rhombohedral Mg2CdS2Se (space group R3m), at 8 GPa
functional: GW (G₀W₀@r2SCAN)
theoretical min. direct gap: 3.287 eV

triclinic ordered BaAs0.5P3.5 (space group P1)
functional: SOGGA11-X
theoretical min. direct gap: 3.135 eV